Calculated properties

At the r²SCAN+rVV10 level, a surface O atom (bonded to 3 Mo, and to Ru of the adsorbate; 0.1 Å above the adsorbate-free surface's top heavy atom) beside reacted tricarbonyl(2,3-dimethylbutadiene)ruthenium (split into C8H10O2Ru (on Mo and O) and CO (on Mo)) on Mo(110)-(2×1) with 0.5 ML of O in threefold hollow sites (coverage 0.89 per nm²) (remark: other products may be lower) shows a min. O-Mo bond distance of 2.04 Å, a longest O–Mo bond length of 2.20 Å and an O–Ru bond length to the adsorbate of 2.16 Å.